DFT results

HfZrSe4, 2D form, at the lattice parameters of HfZrS4
functional: DFT (PBEsol)
remark: doubtful
work function Φ: 5.17 eV

PtMoSeTe3, 2D form
functional: DFT (r2SCAN)
remark: doubtful
work function Φ: 4.32 eV

NbSe2 (niobium(IV) selenide), 2D form
functional: DFT (PBEsol)
work function Φ: 5.58 eV

GeSb2S4, sheet, on the lattice of GeSb2Se4
functional: rev-vdW-DF2
remark: doubtful
work function Φ: 5.43 eV

InNbS3, sheet, +0.75% biaxial strain in its plane
functional: DFT (PBE)
remark: doubtful
work function Φ: 4.24 eV

TaNI, 2D form
functional: DFT (PBEsol)
work function Φ: 3.79 eV

MgC12, 2D form, at the lattice parameters of CdC12
functional: DFT (PBE)
remark: doubtful
work function Φ: 3.88 eV

TaSnS3Se, 2D form
functional: DFT (PBEsol)
work function Φ: 5.36 eV

HfMoZr2Te8, 2D form
functional: DFT (PBE)
work function Φ: 4.76 eV

Pd2SeTe, 2D form, at the lattice parameters of Ni2SeTe
functional: AM05
remark: doubtful
work function Φ: 4.96 eV

Nb3WS4Se4, 2D form
functional: DFT-LDA
remark: doubtful
work function Φ: 5.79 eV

NbMoS4, 2D form, -1% in-plane biaxial strain
functional: MS2
work function Φ: 6.14 eV

TaS2 (tantalum disulphide), 2D form
functional: DFT (PBE)
work function Φ: 5.93 eV

ZrSeTe, 2D form, uniaxial strain ε_yy = -0.8%, y in-plane and ⊥ shortest lattice vector
functional: DFT (PBE)
remark: doubtful
work function Φ: 4.93 eV

Ta2Se3S, 2D form
functional: MS2
remark: doubtful
work function Φ: 5.68 eV

Zr2HfSnTe8, 2D form, +0.8% in-plane biaxial strain
functional: DFT (PBE)
work function Φ: 5.26 eV